Simulation summary

According to v2-sregTM, Ni3Ag5Au4In4 (space group P-43m) has a density of states within about 0.4 eV of the Fermi level of 0.407 states/eV per atom. According to MS1, La5Pd2Al (space group Fmmm) has a density of states within about 0.4 eV of the Fermi level of 1.062 states/eV per atom.